At the transition-state theory on optB88-vdW//r²SCAN+rVV10 (no better than guessing on published processes) level, the initial uptake of Hf(NO3)4 after the inhibitor acetic acid (100 Pa; a layer with a one-molecule gap in each cell wherever it stays) on clean (110) surface of tungsten in comparison with amorphous SiO2 bearing 4.1 OH per square nanometer (P_prec = 10 Pa) (remark: r2SCAN+rVV10 missed its lab check on sticking probabilities; first steps on ideal surfaces, not a film's selectivity; one patch of a glass that a learned potential made; the slab has a lower form; this approach missed its lab check on selectivity; uptake on W(110) is rough) shows a lg of the substrate-to-substrate uptake rate ratio, W(110) divided by SiO2, T = 150 °C of 0.0.